First-principles data

At the PBE0-D3(BJ)/SMD//B3LYP-D4 with no outer waters level, the aqueous equilibrium [VO(H2O)5]²⁺ + C2H4NO2⁻ ⇌ [VO(C2H4NO2)(H2O)3]⁺ + 2 H2O (ligand, in any protonation state: glycinate) (remark: the same calculation in ωB97M-V/SMD missed its lab check; the method's mean absolute error on like measurements is 10.0 log units) shows a log stability constant (log₁₀ K) at 25 °C of 20.8.

According to harmonic transition-state theory on rev-vdW-DF2, the reaction Ni(EtCp)2* + H* → Ni(EtCp)* + EtCpH* on Ni/Si-terminated NiSi(010) (axes b < a < c) (EtCpH: 1-ethylcyclopentadiene) (remark: this method missed its lab check on barriers; the path may rise further; only an estimate, as no saddle converged) has a common logarithm of the rate constant of the forward reaction in s⁻¹ per site, at 200 °C and unit coverages of -0.9, a common logarithm of the rate constant of the forward reaction in s⁻¹ per site, at 300 °C and unit coverages of 1.7, a common logarithm of the rate constant of the forward reaction in s⁻¹ per site, at 400 °C and unit coverages of 3.5 and a 300 °C reverse rate constant per site at unit coverages, log10(k/s⁻¹) of -18.9.

According to HSE06 hybrid DFT, the Zr_Al-Zr_Al complex in α-aluminum(III) oxide (charge +1, spin 1/2, about D3 symmetry, nucleus: Al with 6 O at 1.84 to 1.97 Å, 3.27 Å from the atom with the most spin, mean of 6 alike) (remark: the isotropic part lacks core polarization) has a smallest-magnitude principal value of the ²⁷Al hyperfine tensor of 0.33 MHz, an intermediate-magnitude principal component of A(²⁷Al) of 0.48 MHz and a largest-magnitude principal value of the ²⁷Al hyperfine tensor of 1.30 MHz.

According to RPBE//r²SCAN+rVV10, the reaction Hf* + F* + H2O(g) → Hf(OH)* + HF(g) at a top Hf atom (originally bonded to 6 F; already out on the surface, 6.3 Å from its lattice site) on fluorinated m-HfO2(-111) with 18.3 F/nm² (1.31 nm² cell of a rebuilt version of the surface) (remark: not checked against measurements; the surface has many rebuilt forms, and lower ones may exist; the surface is metastable, as it has a lower form) has a reaction energy of the ligand's uptake of 1.44 eV.